DFT results

crystal; symmetry; case; theory; remark; substitutional energy [eV]
Au1 Mg6 Pt5; #10; Sn on the Mg site (SnMg) (next to 2 Au, 4 Mg and 6 Pt), 1 in every 12 substituted; HSE06; -; 1.0
Br2 I1 Zr1; #63; Se on the Br site (SeBr), 1 in every 16 substituted; r2SCAN+D3(BJ); -; 0.2
CaF2-type nickel disilicide; -; Cr on the Ni site (CrNi), 1 in every 16 substituted; PBEsol; doubtful; 0.4
LiRhGa2; Fm-3m; Pd substituting for Rh, 1 in 8; PET-OMat-S (machine-learned potential); -; 0.0
Ag3 Au2; #139; Li on the Ag site (LiAg) (next to 8 Ag and 4 Au), 1 in every 15 substituted; SCAN+rVV10; doubtful: it includes the strain energy of another functional's geometry; -0.8
Ba5 Co5 O14; #164; F on the O site (FO) (site 1 of 3), 1 in every 14 substituted; r2SCAN+rVV10; -; -2.0
Al3 Cu1 Nb2; #166; Pb on the Al site (PbAl), 1 in every 12 substituted; r2SCAN+SOC; doubtful; 2.7
A15 Mo3Pt; Pm-3n; Co substituting for Pt, 1 in 8; SCAN+rVV10; doubtful: it includes the strain energy of another functional's geometry; 1.1
MgCd5Te6; P-4m2; P substituting for Te (site 1 of 3), 1 in 12; SevenNet-l3i5 (machine-learned potential); -; 1.0
3R-copper indium oxide; -; Re on the In site (ReIn), 1 in every 7 substituted; r2SCAN+rVV10; -; 2.8
Au1 La1 S2; #57; Y on the La site (YLa), 1 in every 8 substituted; r2SCAN+D3(BJ)-ATM+SOC; -; 0.6
Au1 La2 Mg4 Pd1; #38; Ni on the Au site (NiAu), 1 in every 4 substituted; OFR2; doubtful: it includes the strain energy of another functional's geometry; 1.1
As2 In5 N2 P1; #8; S on the As site (SAs), 1 in every 6 substituted; AM05; doubtful: it includes the strain energy of another functional's geometry; -0.6
Ge2 Ru2 Sr1; #139; Al on the Ge site (AlGe), 1 in every 10 substituted; LDA; doubtful: it includes the strain energy of another functional's geometry; 0.7
KNa2BiBr6; R3; Li substituting for Na (site 2 of 2), 1 in 6; HSE06; -; 0.2
scheelite-type hafnium germanate; -; Br on the O site (BrO), 1 in every 16 substituted; BEEF-vdW; -; 6.5
ThSi2-type YSi2; I41/amd; Re substituting for Si, 1 in 20; HSE06; -; -0.2
As1 Na1 S1 Se1; #9; Rb on the Na site (RbNa), 1 in every 8 substituted; PBEsol+D3(BJ); doubtful: it includes the strain energy of another functional's geometry; 0.4
As4 Cd2 In1 V1; #82; W on the vanadium site (W_V), 1 in every 4 substituted; HSE06; -; 1.5
Ga3 In3 N8 Sc2; #156; B on the Ga site (BGa) (site 1 of 3), 1 in every 12 substituted; PBEsol; -; 0.9
C1 Ge3 Si2; #156; Ga on the Si site (GaSi) (site 1 of 2), 1 in every 18 substituted; r²SCAN; doubtful: two programs disagree under PBEsol; 0.1
Ge1 La2 Ni2 Si1; #99; As on the Si site (AsSi), 1 in every 4 substituted; PET-OMAD-S (machine-learned potential); -; -0.7
Pd12 V1; #204; Au on the Pd site (Au_Pd), 1 in every 24 substituted; r²SCAN; -; -0.1
monoclinic yttrium sesquioxide; -; Cd on the Y site (CdY) (site 1 of 3), 1 in every 18 substituted; LDA; doubtful: it includes the strain energy of another functional's geometry; 8.4